Computed values

Formula & Case & Method & Remark & Result \\
\hline
hydroxylated ZnO (wurtzite) (0001), 5.6 bridging OH/nm^2 & reaction O-H* + Zn(acac)2 → O-Zn(acac)* + Hacac (first ligand exchange), 1.08 nm² cell & HSE06-D3(BJ)//r2SCAN+rVV10 & r2SCAN+rVV10 missed its lab check on barriers; the polar slab has an unscreened field & Ea,overall incl. desorption (largest energy increase from any state to a later one) 1.97 eV \\
near-surface diffusion of atomic B into the Nb(110) slab & 1.6 B atoms/nm², from its most stable site up to 2.15 Å deep to that 2.15 to 4.3 Å deep & r2SCAN+rVV10 on rescaled rev-vdW-DF2 geometries & not checked against measurements & overall activation barrier Ea (not ZPE-corrected) 1.43 eV \\
hydroxylated m-HfO2(001), OH_br density = 7.6 nm⁻² (br = bridging) & reaction O-H* + Ta(NMe2)5 → O-Ta(NMe2)4* + HNMe2 (first ligand exchange), 1.06 nm² cell & rev-vdW-DF2//r2SCAN+rVV10 & r2SCAN+rVV10 missed its lab check on barriers; the path ends above the lowest product, and the step's own rise may be far lower & Ea,overall incl. desorption (largest energy increase from any state to a later one) 0.32 eV \\
inward transport of atomic sulfur at the Mo3Si (110) facet terminated by silicon & 1.5 S atoms/nm², from its most stable site up to 2.15 Å deep to that 2.15 to 4.3 Å deep & rev-vdW-DF2 & not checked against measurements; a host atom moved far off its site; metastable, as a structure with a displaced host atom lies lower & overall activation barrier Ea (not ZPE-corrected) 2.55 eV; ZPE(TS) − ZPE(IS) 0 eV; attempt frequency ν0 (T = 300 °C) 3.2e+12 s⁻¹ \\
α-quartz SiO2(0001) with 9.7 geminal silanols per nm² & etch step (*O)2SiF2 + HCl(g) + NH3(g) → (*O)SiClF2 + *OH + NH3(g) (HCl breaking the Si-O back bond, with NH3 as the proton's relay), 1.44 nm² cell & HSE06-D3(BJ)//r2SCAN+rVV10 & r2SCAN+rVV10 missed its lab check on barriers; a better way to the gas may need less; a higher saddle may lie on the way; a proton is already shared or passed in the adsorbed state; the saddle covers only a later part of the step & effective activation energy Ea,eff (largest rise from any state to any subsequent state, desorption included) 2.21 eV \\
O out-diffusion at Si-terminated PtSi(011) & axes b < a < c, 1.3 O atoms/nm², from its most stable site 2.37 to 4.73 Å deep to that up to 2.37 Å deep & BEEF-vdW on rescaled rev-vdW-DF2 geometries & not checked against measurements & overall activation barrier Ea (not ZPE-corrected) 0.78 eV \\
inward migration of hydrogen at the Al/Ru-terminated (110) surface of RuAl & the most weakly bound atom of an adsorbed layer of 10.5 H atoms/nm² (8 per cell), with the others left on the surface, from its most stable site up to 2.15 Å deep to that 2.15 to 4.3 Å deep & BEEF-vdW on rescaled rev-vdW-DF2 geometries & not checked against measurements & overall activation barrier Ea (not ZPE-corrected) 0.12 eV \\
outward hopping of O atoms at the Ti5Si3(0001) surface with Si/Ti termination & the most weakly bound atom of an adsorbed layer of 4.2 O atoms/nm² (2 per cell), with the others left on the surface, from its most stable site up to 2.15 Å deep to that on the surface & r2SCAN+rVV10 on rescaled rev-vdW-DF2 geometries & not checked against measurements; the slab may have a lower magnetic state; the saddle leads to a state with another adatom moved & overall activation barrier Ea (not ZPE-corrected) 2.83 eV \\
outward diffusion of S on Si-terminated TiSi2 (C49) (021) & axes a < c < b, 1.2 S atoms/nm², from its most stable site 2.37 to 4.73 Å deep to that up to 2.37 Å deep & RPBE on rescaled rev-vdW-DF2 geometries & not checked against measurements; the real surface would probably be partly covered by its own adatoms; metastable, as a structure with a displaced host atom lies over 1 eV lower & overall activation barrier Ea (not ZPE-corrected) 0.93 eV \\
LiF(100) & ligand transfer F* + SiCl3(CH3) → Cl* + SiFCl2(CH3), which hands Cl to a top Li atom (originally bonded to 5 F), 1.18 nm² cell & rev-vdW-DF2//r2SCAN+rVV10 & r2SCAN+rVV10 missed its lab check on barriers; a lower path may exist; the product has a lower form & Ea,overall (largest rise from any state to a later one, incl. desorption) 1.65 eV \\
non-crystalline Ta2O5 with 4.7 surface OH per nm² & reaction O-Hf(C5H5)(NMe2)2* + H2O → O-Hf(C5H5)(NMe2)(OH)* + HNMe2 (co-reactant's ligand exchange; following O-H* + HfCp(NMe2)3 → O-Hf(C5H5)(NMe2)2* + HNMe2; the grafted Hf is bonded to one O of the surface), 1.27 nm² cell & ωB97M-V//r2SCAN+rVV10 & r2SCAN+rVV10 missed its lab check on barriers; a higher saddle may lie on the way; a lower path may exist; one patch of a glass that a learned potential made; other bonds change too; the barrier may be largely the molecule's release from another site; the path ends above the lowest product, and the step's own rise may be far lower; the starting surface has a lower form & Ea,overall incl. desorption (largest energy increase from any state to a later one) 1.40 eV \\
near-surface diffusion of atomic F into the Mo(111) slab & 1.9 F atoms/nm², from its most stable site up to 2.15 Å deep to that 2.15 to 4.3 Å deep & BEEF-vdW on rescaled rev-vdW-DF2 geometries & not checked against measurements & overall activation barrier Ea (not ZPE-corrected) 0.68 eV \\
migration of the O atom deeper into tetragonal WSi2 at its Si-terminated (112) surface & the most weakly bound atom of an adsorbed layer of 4.8 O atoms/nm² (4 per cell), with the others left on the surface, from its most stable site up to 2.15 Å deep to that 2.15 to 4.3 Å deep & RPBE on rescaled rev-vdW-DF2 geometries & not checked against measurements; a lower route may have been missed & overall activation barrier Ea (not ZPE-corrected) 2.52 eV \\
F out-diffusion at Al-terminated NiAl(100) & 1.5 F atoms/nm², from its most stable site 2.15 to 4.3 Å deep to that up to 2.15 Å deep & BEEF-vdW on rescaled rev-vdW-DF2 geometries & not checked against measurements & overall activation barrier Ea (not ZPE-corrected) 0.13 eV \\
α-AlF3(01-12) carrying one AlF3 adspecies & ligand transfer F* + Hhfac → hfac* + HF, which hands hfac to the added Al atom (originally bonded to 5 F), 1.92 nm² cell & RPBE//r2SCAN+rVV10 & r2SCAN+rVV10 missed its lab check on barriers; a higher saddle may lie on the way; a lower path may exist; the barrier may be largely the molecule's release from another site; the product has a lower form & Ea,overall (largest rise from any state to a later one, incl. desorption) 2.15 eV \\
outward N diffusion at W(110) & the most weakly bound atom of an adsorbed layer of 10.5 N atoms/nm² (6 per cell), with the others left on the surface, from its most stable site 2.15 to 4.3 Å deep to that up to 2.15 Å deep & r2SCAN+rVV10 on rescaled rev-vdW-DF2 geometries & not checked against measurements & overall activation barrier Ea (not ZPE-corrected) 1.35 eV \\
inward migration of carbon at the Ni/Si-terminated (010) surface of NiSi & axes b < a < c, 1.7 C atoms/nm², from its most stable site up to 2.15 Å deep to that 2.15 to 4.3 Å deep & BEEF-vdW on rescaled rev-vdW-DF2 geometries & not checked against measurements; a host atom moved far off its site; the saddle leads to a state with a displaced host atom & overall activation barrier Ea (not ZPE-corrected) 1.61 eV \\
outward hopping of N atoms at the stepped (211) facet of Ir & the most weakly bound atom of an adsorbed layer of 5.5 N atoms/nm² (4 per cell), with the others left on the surface, from its most stable site up to 2.15 Å deep to that on the surface & r2SCAN+rVV10 on rescaled rev-vdW-DF2 geometries & not checked against measurements & overall activation barrier Ea (not ZPE-corrected) 0.40 eV \\
outward diffusion of H at the Al-terminated γ-TiAl(110) surface & indices of the four-atom cell, 1.5 H atoms/nm², from its most stable site 2.15 to 5 Å deep to that up to 2.15 Å deep & BEEF-vdW on rescaled rev-vdW-DF2 geometries & not checked against measurements & overall activation barrier Ea (not ZPE-corrected) 0.54 eV \\
GaF3(01-12) (5-fold-coordinated site) & ligand transfer F* + SiCl4 → Cl* + SiFCl3, which hands Cl to a top Ga atom (originally bonded to 5 F; already with 1 Cl in place of as many F), 2.01 nm² cell & RPBE//r2SCAN+rVV10 & r2SCAN+rVV10 missed its lab check on barriers; a higher saddle may lie on the way; other bonds change too; the ligand ends on another atom; the saddle covers only a later part of the step & Ea,overall (largest rise from any state to a later one, incl. desorption) 0.91 eV \\
H-terminated Si(100)-(2×1) with one H per dimer atom & reaction Si-H* + NiCp2 → Si-Ni(C5H5)* + CpH (ligand exchange on a hydrogen-ended surface), 1.18 nm² cell & rev-vdW-DF2//r2SCAN+rVV10 & not checked against measurements; a spin crossing wasn't calculated; includes a rearrangement after desorption; its electronic state is in doubt & Ea,overall incl. desorption (largest energy increase from any state to a later one) 0.72 eV \\
outward C diffusion at Ti(0001) & 1.9 C atoms/nm², from its most stable site up to 2.15 Å deep to that on the surface & rev-vdW-DF2 & this method missed its lab check; magnetic, but relaxed without spin & overall activation barrier Ea (not ZPE-corrected) 0.87 eV; ZPE(TS) − ZPE(IS) -0.04 eV; attempt frequency ν0 (T = 300 °C) 1e+13 s⁻¹ \\
amorphous Si2N2O with 1.7 NH2, 3.4 OH and 3.4 NH per nm² & etch step (*N)(*O)2Si(NH2) + HF(g) + H2O(g) → (*N)(*O)SiF(NH2) + *OH + H2O(g) (HF breaking the Si-O back bond, with H2O as the proton's relay), at the Si that starts bonded to O at 1.63, O at 1.64, N at 1.71 and N at 1.72 Å, whose 1.63 Å bond breaks, 1.18 nm² cell & RPBE//r2SCAN+rVV10 & r2SCAN+rVV10 missed its lab check on barriers; a better way to the gas may need less; a higher saddle may lie on the way; a lower path may exist; its edge-sharing tetrahedra may be unusually reactive; one patch of a glass that a learned potential made; one site of one small amorphous model; the surface is metastable, as it has a lower form & effective activation energy Ea,eff (largest rise from any state to any subsequent state, desorption included) 1.36 eV \\
H in-diffusion at the Si-terminated (011) surface of MnP-type RhSi & axes b < a < c, the most weakly bound atom of an adsorbed layer of 10.1 H atoms/nm² (8 per cell), with the others left on the surface, from its most stable site on the surface to that up to 2.15 Å deep & rev-vdW-DF2 & not checked against measurements & overall activation barrier Ea (not ZPE-corrected) 1.04 eV; ZPE(TS) − ZPE(IS) 0.02 eV; attempt frequency ν0 (T = 300 °C) 5.7e+12 s⁻¹ \\